Calculated properties

Within harmonic transition-state theory on RPBE//rev-vdW-DF2, SiHI2_ad → SiHI_ad + I_ad on RhSi(011) (MnP-type, Si-terminated, axes b < a < c) is found to have a 200 °C forward rate constant, log10(k/s⁻¹) of 11.9, a 300 °C forward rate constant, log10(k/s⁻¹) of 12.1, a 400 °C forward rate constant, log10(k/s⁻¹) of 12.2 and a log10 of the site-normalized backward rate constant in s⁻¹ at unit coverages, 300 °C of 10.6.
loss of one H atom from adsorbed SiH2I to the surface, forming SiHI* and H*, on Si-terminated Mo3Si(110) was studied in harmonic transition-state theory on RPBE//rev-vdW-DF2, where its 200 °C forward rate constant, log10(k/s⁻¹) equals 10.3, its 300 °C forward rate constant, log10(k/s⁻¹) equals 10.8, its 400 °C forward rate constant, log10(k/s⁻¹) equals 11.1 and its log10 of the site-normalized backward rate constant in s⁻¹ at unit coverages, 300 °C equals 11.6.
the formation of C* and OH* from CH* and O* on the Rh(211) facet was studied in harmonic transition-state theory on r²SCAN+rVV10//rev-vdW-DF2 (remark: the same calculation in rev-vdW-DF2 missed its lab check on barriers; the slab's lower magnetic state isn't used), where its log10(k_f/s⁻¹) at 200 °C, per site at unit coverages equals 2.8, its log10(k_f/s⁻¹) at 300 °C, per site at unit coverages equals 4.5, its log10(k_f/s⁻¹) at 400 °C, per site at unit coverages equals 5.8 and its log10 of the site-normalized backward rate constant in s⁻¹ at unit coverages, 300 °C equals 1.2.
the reaction Ru(C2H5)Cp(CO)2* + O* → Ru(C2H4)Cp(CO)2* + OH* on Ru(0001) precovered with 5.0 O per nm² (supercell area of 1.59 nm²) was studied in harmonic transition-state theory on rev-vdW-DF2 (remark: this method missed its lab check on clean surfaces' barriers; may be too fast, as any rise to the separated fragments isn't counted), where its log10(k_f/s⁻¹) at 200 °C, per site at unit coverages equals -3.1, its log10(k_f/s⁻¹) at 300 °C, per site at unit coverages equals -0.5 and its log10(k_f/s⁻¹) at 400 °C, per site at unit coverages equals 1.4.
HCO* → CH* + O* on the N-terminated ε-TaN(10-11) surface was studied in harmonic transition-state theory on RPBE//rev-vdW-DF2, where its 200 °C forward rate constant, log10(k/s⁻¹) equals 0.5, its 300 °C forward rate constant, log10(k/s⁻¹) equals 2.8, its 400 °C forward rate constant, log10(k/s⁻¹) equals 4.4 and its log10 of the site-normalized backward rate constant in s⁻¹ at unit coverages, 300 °C equals -11.2.
Within harmonic transition-state theory on optB88-vdW//rev-vdW-DF2, CH2CH(CH2)O(ads) → CH2CH(CH)O(ads) + H(ads) on the Mo(321) surface (remark: the same calculation in rev-vdW-DF2 missed its lab check on barriers) is found to have a 200 °C forward rate constant, log10(k/s⁻¹) of 4.1, a 300 °C forward rate constant, log10(k/s⁻¹) of 5.6, a 400 °C forward rate constant, log10(k/s⁻¹) of 6.6 and a log10 of the site-normalized backward rate constant in s⁻¹ at unit coverages, 300 °C of 3.2.
the reaction Al(EtCp)Cl2* → AlCl2* + (EtCp)* on Al/Ni-terminated NiAl(110) was studied in harmonic transition-state theory on RPBE//rev-vdW-DF2 (remark: the saddle has no imaginary mode on a rigid slab), where its 200 °C forward rate constant, log10(k/s⁻¹) equals 7.2, its 300 °C forward rate constant, log10(k/s⁻¹) equals 8.1, its 400 °C forward rate constant, log10(k/s⁻¹) equals 8.8, its log10 of the site-normalized backward rate constant in s⁻¹ at unit coverages, 300 °C equals 9.8 and its log10 of the reactive sticking coefficient at 300 °C equals -8.1.
Within harmonic transition-state theory on r²SCAN+rVV10//rev-vdW-DF2, the reaction CH3C* → CH3* + C* on Al-terminated Al3Ti(110) (remark: the same calculation in rev-vdW-DF2 missed its lab check on barriers) is found to have a 200 °C forward rate constant, log10(k/s⁻¹) of -5.8, a 300 °C forward rate constant, log10(k/s⁻¹) of -2.5 and a 400 °C forward rate constant, log10(k/s⁻¹) of -0.2.
Within harmonic transition-state theory on rev-vdW-DF2, the dissociation of adsorbed SiH2F2 into adsorbed SiH2F and F on Mo/Si-terminated tetragonal MoSi2(110) (remark: this method missed its lab check on barriers; it probably has a faster way to split) is found to have a 200 °C forward rate constant, log10(k/s⁻¹) of 4.4, a 300 °C forward rate constant, log10(k/s⁻¹) of 5.9, a 400 °C forward rate constant, log10(k/s⁻¹) of 7.0, a log10 of the site-normalized backward rate constant in s⁻¹ at unit coverages, 300 °C of 9.7 and a log10 of the reactive sticking coefficient at 300 °C of -0.1.
Within harmonic transition-state theory on r²SCAN+rVV10//rev-vdW-DF2, the reaction CH2N* → CH2* + N* on Si-terminated TiSi(210) (axes b < c < a) (remark: the same calculation in rev-vdW-DF2 missed its lab check on barriers) is found to have a 200 °C forward rate constant, log10(k/s⁻¹) of -3.9, a 300 °C forward rate constant, log10(k/s⁻¹) of -0.9, a 400 °C forward rate constant, log10(k/s⁻¹) of 1.3 and a log10 of the site-normalized backward rate constant in s⁻¹ at unit coverages, 300 °C of -5.7.
Within harmonic transition-state theory on rev-vdW-DF2, the reaction COOH* → CO2* + H* on Co/Si-terminated CoSi2(110) (remark: this method missed its lab check on barriers) is found to have a 200 °C forward rate constant, log10(k/s⁻¹) of 5.2, a 300 °C forward rate constant, log10(k/s⁻¹) of 6.5, a 400 °C forward rate constant, log10(k/s⁻¹) of 7.5 and a log10 of the site-normalized backward rate constant in s⁻¹ at unit coverages, 300 °C of 5.0.
the reaction Hf(HI)N* → HfN* + HI* on Hf/N-terminated HfN(100) was studied in harmonic transition-state theory on optB88-vdW//rev-vdW-DF2 (remark: the same calculation in rev-vdW-DF2 missed its lab check on barriers; the program warned about an electronic state; freeing the products takes more than this barrier; the saddle is mainly another motion than the bond's breaking; a reactant or product has no intact minimum), where its 200 °C forward rate constant, log10(k/s⁻¹) equals 9.2, its 300 °C forward rate constant, log10(k/s⁻¹) equals 9.7 and its 400 °C forward rate constant, log10(k/s⁻¹) equals 10.1.
the reaction Ti(N(CH3)2)2CpN* → Ti(N(CH3)2)CpN* + N(CH3)2* on N/Ti-terminated TiN(100) was studied in harmonic transition-state theory on r²SCAN+rVV10//rev-vdW-DF2 (remark: the same calculation in rev-vdW-DF2 missed its lab check on barriers; the saddle has no imaginary mode on a rigid slab; the barrier may be too low, as DFT didn't follow the whole path), where its 200 °C forward rate constant, log10(k/s⁻¹) equals 7.0, its 300 °C forward rate constant, log10(k/s⁻¹) equals 8.0, its 400 °C forward rate constant, log10(k/s⁻¹) equals 8.7 and its log10 of the site-normalized backward rate constant in s⁻¹ at unit coverages, 300 °C equals 2.0.
the AlH(CH3)2F* + TiF3* ⟶ Ti(CH3)F3* + AlH(CH3)F* step at the Al-terminated γ-TiAl (110) slab was studied in harmonic transition-state theory on rev-vdW-DF2 (remark: this method missed its lab check on barriers; the barrier may be too low, as DFT didn't follow the whole path), where its log10(k_f/s⁻¹) at 200 °C, per site at unit coverages equals 6.9, its log10(k_f/s⁻¹) at 300 °C, per site at unit coverages equals 7.5, its log10(k_f/s⁻¹) at 400 °C, per site at unit coverages equals 8.0 and its log10 of the site-normalized backward rate constant in s⁻¹ at unit coverages, 300 °C equals 2.4.
the surface reaction Mo(NH)Cl(ads) → MoCl(ads) + NH(ads) on Mo/N-terminated β-Mo2N(001) was studied in harmonic transition-state theory on optB88-vdW//rev-vdW-DF2 (remark: the same calculation in rev-vdW-DF2 missed its lab check on barriers), where its 200 °C forward rate constant, log10(k/s⁻¹) equals 0.1, its 300 °C forward rate constant, log10(k/s⁻¹) equals 2.4, its 400 °C forward rate constant, log10(k/s⁻¹) equals 4.1 and its log10 of the site-normalized backward rate constant in s⁻¹ at unit coverages, 300 °C equals 6.4.
Within harmonic transition-state theory on rev-vdW-DF2, the reaction CH2C(N)N* → CH2CN* + N* on Ni/Si-terminated NiSi(111) (remark: this method missed its lab check on barriers) is found to have a 200 °C forward rate constant, log10(k/s⁻¹) of -0.5, a 300 °C forward rate constant, log10(k/s⁻¹) of 2.1, a 400 °C forward rate constant, log10(k/s⁻¹) of 3.9 and a log10 of the site-normalized backward rate constant in s⁻¹ at unit coverages, 300 °C of 1.6.